Pd2AgCu3 in I4/mmm, I4/mmm order with 56% unlike pairs by HSE06 (remark: doubtful: it includes the strain energy of another functional's geometry) => relative energy E_rel (reference: P4/mmm ordering) -8.294 meV/atom
Pt3AlNi4 in No. 25 by MACE-MPA-0 (machine-learned potential) => Voigt–Reuss–Hill shear modulus 69.13 GPa, Young's modulus (Voigt–Reuss–Hill average) 186.9 GPa, Poisson's ratio (Voigt–Reuss–Hill average) 0.352, polycrystalline longitudinal elastic wave velocity v_l 4.764 km/s, transverse elastic wave velocity in the polycrystal 2.275 km/s, θ_D^el 322.6 K
CdAsP in No. 5 by RPA@r2SCAN (remark: doubtful: it includes the strain energy of another functional's geometry) => ΔE_f 0.1 eV/atom
Fe9Al3O2 in No. 164 by PET-OMat-S (machine-learned potential) => Voigt–Reuss–Hill shear modulus 20.09 GPa, Young's modulus (Voigt–Reuss–Hill average) 54.43 GPa, c11 94.24 GPa, c12 51.35 GPa, c13 43.43 GPa, c33 96.64 GPa
AuPAs in No. 198 by PBEsol => Poisson's ratio (Voigt–Reuss–Hill average) 0.359, polycrystalline longitudinal elastic wave velocity v_l 4.282 km/s, transverse elastic wave velocity in the polycrystal 2.006 km/s, θ_D^el 253.8 K
Co3GeSi in No. 63, -2.4% (001) biaxial strain by PBEsol => magnetic moment per atom 0.2 μB/atom
Zn4O3Te in No. 121 by PBEsol => c44 43.90 GPa, Poisson's ratio (Voigt–Reuss–Hill average) 0.370, polycrystalline longitudinal elastic wave velocity v_l 4.828 km/s, transverse elastic wave velocity in the polycrystal 2.194 km/s, θ_D^el 300.2 K
AuCu in Pm-3m, +1.2% biaxial strain in the (001) plane by SG4 => calculated energy band gap 0.0 eV
YGeTaO6 in No. 149, -3% (0001) biaxial strain by HSE06 (remark: doubtful) => m_e* 0.76 m_e
RhCu3Al4 in No. 123 by optB88-vdW => DOS near E_F (about ±0.2 eV) 0.341 states/eV per atom
CsZnP in No. 187 by optB88-vdW (remark: without LO-TO splitting) => highest phonon wavenumber at q = 0 (without LO–TO splitting) 312 1/cm
Co4Pd3Fe2 in No. 12 by HSE06 (remark: doubtful: it includes the strain energy of another functional's geometry) => ΔE_f -0.2 eV/atom
VSn4S6Se4 in No. 156 by BEEF-vdW => ΔE_f -0.4 eV/atom
HfZrN2O in No. 107, in the HfTiN2O lattice by MS-B86bl => calculated direct gap E_g,dir 2.143 eV
Zn5HgSiO8 in No. 71 by r2SCAN => calculated energy band gap 0.4 eV
InSnCrCl6 in No. 143, strained +4.5% in shear between [1-100] and [11-20] by HSE06 (remark: doubtful) => m_e* 1.47 m_e